Calculated properties

Compound & Space group & System & Functional & Result \\
\hline
Mn$_3$N$_2$ & - & (101)-oriented film, thickness ~11 Å, Fe replacing the outermost Mn atoms & vdW-DF-C09 & workfunction 4.8 eV \\
CuInTe$_2$ & I$\bar{4}$2d & $\mathrm{Ta_{In}}$, substitution level 1/8 & LDA & total magnetization of the cell 1.926 μ_B; maximum site-projected spin moment 1.361 μ_B \\